Computed values

formula, space group, functional, result
antiperovskite Co3CuN, -, DFT (r2SCAN), magnetization M 0.99 μB per atom
monoclinic La4SbAs2Se, "P2/m, monoclinic", r2SCAN+rVV10, electronic density of states N(E_F) with SO coupling 0.28 per eV per atom
orthorhombic Ca2ZnCrN4, "Pmn21, orthorhombic", DFT (r2SCAN), shortest Cr–N bond length 1.72 angstrom; shortest Zn–N bond length 2.00 angstrom; shortest Ca–N bond length 2.35 angstrom
tetragonal Ni2O(SO4), "I41/amd, tetragonal", r2SCAN+U, atomic volume 10.9 Å3/atom